substrate-free Hf0.5Zr0.5O2 film with a thickness of 12 cation layers, cut parallel to the (011) plane of the polar Pca21 crystal, P ∥ c, alternating Hf/Zr planes, 3 H2O(ads) per face and 1 H⁺ moved (P+ face → P− face) per 37 Å² by r2SCAN+rVV10 (remark: not checked against measurements) → mean Bader charge of H2O bound to no cations (at the polarization's negative face) 0.00 e, mean M–(μ_1-H2O) distance on the P− side 2.25 Å, average Bader charge of H2O coordinated to 1 cation on the negatively polarized surface 0.02 e